r2SCAN+U gives W3Ta2OsGa2Mg2Sr4Ba6O30 [Immm, #71] (remark: without LO-TO splitting) a highest Γ-point phonon frequency of 833 cm-1.